Simulation summary

crystal & system & method & remark & result \\
\hline
reaction cyclo[CH(SiH3)CHCHCHCH]* → cyclo[CH(SiH2)CHCHCHCH]* + H* on Si-terminated Mo5Si3(110) & - & optB88-vdW//rev-vdW-DF2 & the same calculation in rev-vdW-DF2 missed its lab check; it probably has a faster way to split; no saddle was found on the path & ΔE_max of the proposed path vs. adsorbed reactant 0.14 eV; E_max(proposed path) − E(gas-phase reactant) -1.49 eV \\
Hf(NH2)F2(ad) → Hf(HF)(NH)F(ad) on HfN(100) (Hf/N-terminated) & - & r²SCAN+rVV10//rev-vdW-DF2 & the same calculation in rev-vdW-DF2 missed its lab check; no saddle, and the path may rise further & ΔE_max of the proposed path vs. adsorbed reactant 2.88 eV \\
transfer of one Si atom from adsorbed SiC(CH3)(NCH3)2 to the Co(0001) surface to leave adsorbed Me-amd & Me-amd: N,N'-dimethylacetamidinate & r²SCAN+rVV10//rev-vdW-DF2 & the same calculation in rev-vdW-DF2 missed its lab check; no saddle was found on the path & ΔE_max of the proposed path vs. adsorbed reactant 0.00 eV \\
surface step Cu(CH3C(O)CHC(CH2)O)_ads → Cu_ads + CH3C(O)CHC(CH2)O_ads on Al/Cu-terminated θ-CuAl2(101) & - & r²SCAN+rVV10//rev-vdW-DF2 & the same calculation in rev-vdW-DF2 missed its lab check; no saddle, as the path falls straight to the products; the top lies below the separated reactants or products & ΔE_max of the proposed path vs. adsorbed reactant -0.02 eV \\